DFT results

When CrTaO4 (chromium tantalate) in Cmmm, orthorhombic (-3% equibiaxial strain in (001)) is calculated with MACE-MPA-0 (machine-learned potential), the strain energy per atom is 25.32 meV per atom and the avg. in-plane stress (+ = tension) is -12.44 GPa.
We ran PBE on Tb3Al in Pm-3m, cubic (-2% [111] uniaxial strain) and found that its lattice constant a is 4.720 angstrom, its mass per unit volume is 7.960 g/cc, its average nearest-neighbor distance is 3.311 angstrom, its minimum first-shell coordination distance d_min of Al is 3.311 angstrom, its d_max from Al to its first coordination shell is 3.363 angstrom and its average transverse strain is 0.371 %.
When YAlB2N4 in Pm is calculated with PBE (remark: doubtful), the hole effective mass mh* harmonically averaged over directions is 1.399 m₀.
We ran CHGNet 0.3.0+D3(BJ) (machine-learned potential) on Cd2AsCl in R3m (+2.4% biaxial strain in the (0001) plane) (remark: doubtful: it relaxed to a cell whose proportions differ from the given one's by over 8%) and found that its strain energy per atom is 6.038 meV per atom and its avg. in-plane stress (+ = tension) is 1.532 GPa.
When Hg2SeTe in R3m, rhombohedral is calculated with Stillinger-Weber (force field), the volume per atom is 31 Å3/atom.
When LaAuO2 in R-3m, rhombohedral is calculated with PBEsol, the computed electronic band gap is 2.5 eV.
When Ga2AlAs3 in Imm2, orthorhombic (+2% biaxial (001) strain at constant perpendicular cell length) is calculated with HSE06@PBE, the computed direct band gap is 1.308 eV.
When MgZnO2 in R-3m (+2% uniaxial strain along [0001]) is calculated with r2SCAN, the static k value is 17.